Simulation summary

monoclinic Sn2CoY2 (space group C2/m) / r2SCAN meta-GGA / elastic shear modulus: 45.6 GPa / E-modulus: 114 GPa / Poisson's ratio σ: 0.25 / density: 6.71 g/cc / B: 76.4 GPa / A^U: 0.30
orthorhombic ZnHgS2 (space group Pmn21) / r2SCAN meta-GGA / elastic shear modulus: 23.1 GPa / E-modulus: 62.0 GPa / Poisson's ratio σ: 0.34 / density: 6.08 g/cc / B: 66.4 GPa / A^U: 0.28